First-principles data

AgAlS₂ (silver aluminum sulfide) (#156), (0001)-plane biaxial strain: +1.5% / PBEsol / strain energy: 3.579 meV per atom / average in-plane stress (tensile positive): 2.156 GPa
scheelite-type yttrium orthovanadate, [001] axis strained by +2%, remaining dimensions unchanged / LDA / strain energy: 3.286 meV per atom / uniaxial stress (tension positive): 4.553 GPa